{"compound": "bare β-Si3N4(10-10)", "system": "surface N atom (bonded to 2 Si, and to B of the adsorbate; level with the adsorbate-free surface's top heavy atom) beside reacted BCl3 (split into BCl2 (on N) and Cl (on Si)), coverage 0.76 per nm²", "method": "HSE06 ΔSCF on r2SCAN+rVV10 geometries", "remark": "its lab check passed, but had no case like this; other products may be lower", "N 1s binding energy (referenced to the vacuum level of the adsorbate-free surface, calibrated to one measured line) [eV]": 403.69, "binding energy offset of the nitrogen 1s photoemission peak from the substrate's own peak [eV]": 0.10}
{"compound": "Y3Al5O12 garnet", "system": "Rh_Y defect", "method": "DFT-r2SCAN", "remark": "the spin is unsure", "unpaired electron count at charge +2": 0.0, "unpaired electron count at charge +1": 1, "unpaired electron count at charge 0": 2, "unpaired electron count at charge -1": 3, "unpaired electron count at charge -2": 0.0, "local magnetic moment on the Rh atom in charge state +1, within its PAW sphere [μB]": 0.71}
{"compound": "molybdenum monocarbide", "space_group": "P-6m2", "system": "vacancy-mediated tantalum diffusion, on Mo's site, paired with a vacancy of Mo, rich limits set by the pure elements or spontaneous vacancies, ignoring other compounds", "method": "optB86b-vdW on r2SCAN geometries", "remark": "the same calculation in r2SCAN missed its lab check; diffusion in real samples may be far faster", "diffusion activation energy at the equilibrium vacancy concentration under Mo-rich conditions [eV]": 8.99, "diffusion activation energy at the equilibrium vacancy concentration under C-rich conditions [eV]": 8.54}
{"compound": "monoclinic zirconium oxide", "system": "Si_Zr–H_i, charge 0, spin 1/2, about C1 symmetry, nucleus: O with 1 Si at 1.66 Å and 2 Zr at 2.15 to 2.20 Å, 1.66 Å from the atom with the most spin", "method": "r2SCAN on HSE06 geometries", "remark": "this charge is never the stable one; in a test radical the isotropic part was over 25% off the all-electron value", "isotropic ¹⁷O hyperfine constant A_iso [MHz]": -58.0, "uniaxial hyperfine constant b of the oxygen-17 nucleus (A∥ = a + 2b) [MHz]": -13.1}
{"compound": "iridium interstitial in amorphous TiO2", "system": "charge +3, mean over cells' lowest sites", "method": "DFT-r2SCAN", "remark": "a learned potential made the glass", "QB(Ir) [e]": 1.54, "net spin moment [μB]": 0.0}
{"compound": "gaseous AlH2(NEt2)", "system": "name: (diethylamido)dihydridoaluminium", "method": "binary-encounter-Bethe (BEB) theory on G0W0 levels//ωB97X-D3(BJ)", "remark": "not checked against measurements", "total electron-impact ionization cross section Q_ion(10 eV) [Å²]": 0.216, "total electron-impact ionization cross section Q_ion(12 eV) [Å²]": 0.740, "total electron-impact ionization cross section Q_ion(15 eV) [Å²]": 2.70, "total electron-impact ionization cross section Q_ion(20 eV) [Å²]": 7.01, "total electron-impact ionization cross section Q_ion(30 eV) [Å²]": 13.0, "total electron-impact ionization cross section Q_ion(50 eV) [Å²]": 17.5}
{"compound": "Si2Cl6* on Si-terminated IrSi(011) (b < a < c) at a preadsorbed F coverage of 5.1 nm⁻²", "system": "1.57 nm² cell", "method": "RPBE//rev-vdW-DF2", "remark": "the same calculation in rev-vdW-DF2 missed its lab check on clean surfaces", "adsorption energy, with more negative values meaning stronger binding [eV]": 0.67, "adsorption energy penalty vs. the clean surface (positive = weaker binding) [eV]": 0.27}
{"compound": "K substituting for Cu in amorphous Cu50Ta50", "system": "mean over sites", "method": "PBEsol on r2SCAN geometries", "remark": "not checked against measurements; a learned potential made the glass; some hops differ from the host atom's; only 2 sites gave a value; sites were chosen for an easy hop of the host's atom", "binding energy to a neighboring Cu vacancy (positive = attractive) [eV]": 0.82}
{"compound": "amorphous In-Ga oxide (In:Ga = 1:2)", "system": "O atom (neighbours Ga at 1.86 Å (which has 4 O), Ga at 1.86 Å (4 O), In at 2.19 Å (5 O); 3.72 Å from the defect) at an O vacancy (charge 0; the missing O was bonded to 1 In and 2 Ga; nearest metals Ga at 1.6 Å, In at 1.7 Å, Ga at 1.9 Å, Ga at 3.0 Å and Ga at 3.4 Å)", "method": "LAK ΔSCF on r2SCAN geometries", "remark": "not checked against measurements; a learned potential made the glass", "XPS chemical shift ΔEb of the O 1s level relative to its mean in the defect-free film [eV]": 0.30}
{"compound": "amorphous In-Ga-O with In:Ga = 3:1", "system": "O atom (bonded to 1 In and 2 Ga; 2.88 Å from the defect) at an O vacancy (charge +2; the missing O was bonded to 2 In and 1 Ga; nearest metals Ga at 2.3 Å, In at 2.5 Å, In at 2.5 Å, Ga at 2.6 Å and In at 2.9 Å)", "method": "DFT-r2SCAN", "remark": "not checked against measurements; a learned potential made the glass; without the cell's charged background, about 0.2 eV higher per unit of positive charge; with the core hole its sign may differ", "O 1s binding energy shift without final-state effects, relative to the O average in the defect-free film [eV]": 0.12, "O 1s binding energy shift without final-state effects, relative to the same atom in the absence of the defect [eV]": -0.29}
{"compound": "bare rutile SnO2(110)", "system": "ordered monolayer of the phosphonic acid C11H23O3P (R-PO(OH)2 → RPO3H* + H*, R = undec-10-enyl, H* on a surface anion), 2.33 molecules per nm², 1 per cell", "method": "BEEF-vdW on rev-vdW-DF2 geometries", "remark": "this kind of calculation missed its lab check; sensitive to the slab's thickness; such changes were mostly too negative; protons moved, so the layer isn't quite the equation's product", "work function shift ΔΦ on coating (vacuum-level step, excluding band bending) [eV]": -1.05}
{"compound": "gaseous InCl2(OEt)", "system": "name: dichloro(ethoxo)indium", "method": "binary-encounter-Bethe (BEB) theory on Hartree-Fock orbitals with an ωB97M-V threshold", "remark": "not checked against measurements", "Maxwellian electron-impact ionization rate coefficient at Te = 2 eV [m³/s]": 2.2e-16, "Maxwellian electron-impact ionization rate coefficient at Te = 3 eV [m³/s]": 2.2e-15, "Maxwellian electron-impact ionization rate coefficient at Te = 5 eV [m³/s]": 1.7e-14}
{"compound": "2×1-reconstructed (100) face of silicon with one hydrogen atom chemisorbed on every dimer atom", "system": "loss peak (mostly the Si-H stretch of SiH bonded to three Si) in the infrared difference spectrum (after less before, reacting groups only, field normal to the surface, 20 cm-1 line width) of the step Si-H* + Hf(OMe)4 → Si-Hf(OMe)3* + MeOH, 1.2 nm² cell", "method": "r2SCAN+rVV10", "remark": "the product may have lower forms", "harmonic vibrational frequency [1/cm]": 2161}
{"compound": "amorphous SiO2 slab bearing 4.1 OH per square nanometer of surface", "system": "gain peak (mostly the O-H stretch of weakly hydrogen-bonded OH bonded to Hf and Si) in the infrared difference spectrum (after less before, reacting groups only, field normal to the surface, 20 cm-1 line width) of the step (O)2HfCl2* + H2O → (O)2HfCl(OH)* + HCl (earlier: HfCl4 binds at O-H and loses Cl as HCl, then the grafted group loses Cl as HCl to another O-H), 1.5 nm² cell", "method": "r2SCAN+rVV10", "remark": "not checked against measurements; one small patch, and a learned potential made the glass; the product may have lower forms", "gain in integrated IR intensity per cell, taken as that of one line of matching height [km/mol]": 7.5}
{"compound": "Ru(10-10) with its terrace covered by 6.5 Cl per nm²", "system": "etch step *RuCl3 + *Cl → RuCl4(g) (the Ru is an adatom, and takes Cl from the terrace), 0.92 nm² cell", "method": "r2SCAN+rVV10", "remark": "not checked against measurements; its electronic state is in doubt; r2SCAN+rVV10's magnetism here may be an artefact", "E_act [eV]": 0.51, "energy barrier of the back reaction from the adsorbed products [eV]": 0.39}
{"compound": "amorphous oxide with a metal composition of In:Ga:Zn = 2:3:1", "system": "H atom (neighbours Zn at 1.74 Å (which has 4 O), Zn at 1.96 Å (5 O), In at 2.44 Å (5 O); nearest O at 2.65 and 2.75 Å) at interstitial H (charge -1; as H on metal; nearest metals Zn at 1.7 Å, Zn at 2.0 Å, In at 2.4 Å, In at 2.8 Å and Ga at 3.6 Å)", "method": "LAK on r2SCAN geometries", "remark": "such values missed their lab check, which had only other elements; a learned potential made the glass; usually not the lowest form at this charge; includes a lasting rearrangement of the glass", "nuclear quadrupole coupling constant C_Q of ²H [MHz]": 0.037, "electric-field-gradient (EFG) asymmetry η": 0.47}
{"compound": "the gas-phase abstraction Si(CH3)4 + CH3 → Si(CH2)(CH3)3 + CH4", "method": "CCSD(T)//ωB97X-D3(BJ)", "ΔrH(298 K) [kJ mol⁻¹]": -13.7}
{"compound": "otherwise adsorbate-free GaP(110)", "system": "reaction SH* → S* + H* (decomposition of an adsorbed fragment; the group's H moves to a surface P atom that is three or more bonds from its site, and its S atom bonds to a surface Ga atom that is two bonds from its site) at two bonded surface atoms (Ga-SH and P-H), 1.25 nm² cell", "method": "HSE06-D3(BJ)//r2SCAN+rVV10", "remark": "not checked against measurements", "ΔEr [eV]": 0.71, "reaction energy (to the product, at the best site found) [eV]": 0.51}
{"compound": "uncoated RuAl(110) substrate", "system": "ordered monolayer of the carboxylic acid C11H5F17O2 (R-COOH → RCOO* + ½ H2, R = 1H,1H,2H,2H-perfluorodecyl), 3.19 molecules per nm², 2 per cell", "method": "rev-vdW-DF2", "remark": "this kind of calculation missed its lab check; r2SCAN+rVV10's magnetism here may be an artefact; such tilts were far too large", "average angle between the molecular tails and the surface normal [degrees]": 36}
{"compound": "untwisted (0°) bilayer of MgBr2 atop ZrSe2 with the bottom-to-top stacking sequence AbC BcA", "system": "sites lettered from the bottom, anions in capitals, strained to a common lattice", "method": "rev-vdW-DF2", "remark": "not checked against measurements", "VB edge position relative to E_vac on the upper side [eV]": -5.715, "conduction band edge Ec relative to the vacuum level on the upper side [eV]": -5.234}
{"compound": "amorphous oxide with a metal composition of In:Ga:Zn = 4:1:1", "system": "In atom (bonded to 5 O at 2.03 to 2.54 Å), defect-free, quenched sample 5", "method": "r2SCAN with semicore states", "remark": "such values missed their lab check, which had only other elements; a learned potential made the glass", "C_Q (e²qQ/h) of ¹¹⁵In [MHz]": -346}
{"compound": "aq. H2O2 oxidation of GeH2(SiH3)-SiH3 (Ge-Si bond, SiGe cluster model)", "system": "2 further explicit waters, etchant at 1 mol/L, an alternative to the lowest path found, one-step oxidation", "method": "ωB97M-V/SMD//B3LYP-D4", "remark": "this method missed its lab check; ωB97M-V's barriers for Ge and SiGe are far above those from measured etch rates", "Gibbs free energy of activation ΔG‡ at 25 °C for the greatest climb from the reactants or any previously reached minimum [kJ mol⁻¹]": 145.7}
{"compound": "adlayer of hfac on Ir(100)", "system": "1.86 nm² cell, hfac: hexafluoroacetylacetonate", "method": "rev-vdW-DF2", "remark": "not checked against measurements", "adsorbate formation energy, averaged over the adlayer at 0.5/nm², with respect to H2O(g), CH4(g), HF(g) and H2(g) [eV]": 7.82, "adsorbate formation energy, averaged over the adlayer at 1.1/nm², with respect to H2O(g), CH4(g), HF(g) and H2(g) [eV]": 7.79, "adsorbate formation energy, averaged over the adlayer at 1.6/nm², with respect to H2O(g), CH4(g), HF(g) and H2(g) [eV]": 7.78, "adsorbate formation energy, averaged over the adlayer at 2.1/nm², with respect to H2O(g), CH4(g), HF(g) and H2(g) [eV]": 8.00, "adsorbate formation energy, averaged over the adlayer at 2.7/nm², with respect to H2O(g), CH4(g), HF(g) and H2(g) [eV]": 8.40}
{"compound": "GaSb", "space_group": "F-43m", "system": "Si on Sb's site at the Ga core of the 90° Shockley partial, Burgers vector 1/6⟨112⟩, line along ⟨110⟩, glide plane (111), core structure: glide set, with the double-period reconstruction, one defect per 17.3 Å of line", "method": "dielectric-dependent r2SCAN hybrid on r2SCAN geometries", "remark": "the same calculation in r2SCAN missed its lab check in Si; only the best place tried, as it's hardly bound or is repelled; includes the potential of a charged line, which depends on the cell; an electronic state is unsure", "defect–dislocation interaction energy at defect charge q = -1, with attraction counted as positive [eV]": -0.22}
{"compound": "gas-phase dissociative electron attachment e⁻ + InF3(NCMe) → InF3⁻ + MeCN", "system": "NCMe: acetonitrile", "method": "CCSD(T)//ωB97X-D3(BJ)", "remark": "not checked against measurements", "thermochemical threshold at 0 K [eV]": -1.31}
{"compound": "Co on Zr's site in free-standing monolayer 1T-ZrSe2", "method": "r2SCAN+rVV10", "remark": "such values missed their lab check", "(1-/2-) double acceptor level above the valence band [eV]": 0.91, "(1-/2-) double acceptor level below the conduction band [eV]": -0.06, "ε(-1/-2) − E_vac [eV]": -5.08}
{"compound": "Hf", "space_group": "P63/mmc", "system": "F trapped at a vacancy", "method": "r2SCAN+rVV10 on rescaled r2SCAN geometries", "remark": "not checked against measurements", "log₁₀ cv for 50% F trapping at 100 °C (cv in vacancies per host atom)": -10.5, "log₁₀ cv for 50% F trapping at 400 °C (cv in vacancies per host atom)": -6.2, "log₁₀ cv for 50% F trapping at 800 °C (cv in vacancies per host atom)": -4.2}
{"compound": "the gas-phase protolysis Co(CH2CHCH2)(CO)3 + HN(CH3)2 → Co(N(CH3)2)(CO)3 + CH3CHCH2", "method": "ωB97M-V//ωB97X-D3(BJ)", "tunneling factor κ from the Eckart model at 100 °C for the triplet pathway's highest transition state": 6.8, "tunneling factor κ from the Eckart model at 200 °C for the triplet pathway's highest transition state": 2.9, "tunneling factor κ from the Eckart model at 300 °C for the triplet pathway's highest transition state": 2, "tunneling factor κ from the Eckart model at 400 °C for the triplet pathway's highest transition state": 1.6}
{"compound": "hafnium zirconate", "space_group": "Pc", "system": "Ta_Hf–V_Zr, polar orthorhombic phase, Hf and Zr in alternate (001) planes, charge -1", "method": "DFT-r2SCAN", "remark": "such values missed their lab check", "initial-state O 1s core-level shift (CLS) in binding energy vs. pristine bulk, mean over 2 atoms 2.9 Å from the defect centre [eV]": -0.12, "initial-state O 1s core-level shift ΔEB with respect to the perfect crystal for the atom at 3.1 Å from the defect centre [eV]": -0.80, "initial-state O 1s core-level shift ΔEB with respect to the perfect crystal for the atom at 3.4 Å from the defect centre [eV]": -0.05, "initial-state O 1s core-level shift ΔEB with respect to the perfect crystal for the atom at 3.6 Å from the defect centre [eV]": -0.02, "initial-state O 1s core-level shift ΔEB with respect to the perfect crystal for the atom at 3.7 Å from the defect centre [eV]": 0.04, "initial-state O 1s core-level shift ΔEB with respect to the perfect crystal for the atom at 4.1 Å from the defect centre [eV]": -0.78}
{"compound": "β-Ga2O3 (010) surface without adsorbates", "system": "surface Ga atom (bonded to 3 O, and to O of the adsorbate; 0.2 Å below the adsorbate-free surface's top heavy atom) beside intact adsorbed MoO2Cl2, coverage 0.73 per nm²", "method": "PBEsol ΔSCF on r2SCAN+rVV10 geometries", "remark": "its lab check passed, but had no case like this; the surface is metastable, as it has a lower form; at best metastable, as a reacted form is lower", "binding energy offset of the gallium 2p3/2 photoemission peak from the substrate's own peak [eV]": -0.32}
{"compound": "vacant O site near the interface of SiO2 on both polar faces of Al0.25Ga0.75N", "system": "2.6 Å into the amorphous SiO2 from interface 1, the metal face, (0001), of Al0.25Ga0.75N against SiO2, at a site bonded to 2 Si", "method": "DFT-HSE06", "remark": "one site in one model; a metastable level; this method missed its lab check; includes rebonding", "ΔQ between the relaxed geometries of charge states +2 and +1 [amu^½ Å]": 9.2}
{"compound": "silicon carbodiimide nitride", "space_group": "Aea2", "system": "Nb_C defect", "method": "DFT-r2SCAN", "remark": "the spin is unsure", "unpaired electron count at charge +2": 1, "unpaired electron count at charge +1": 0.0, "unpaired electron count at charge 0": 1, "unpaired electron count at charge -1": 0.0, "unpaired electron count at charge -2": 1, "unpaired electron count at charge -3": 0.0}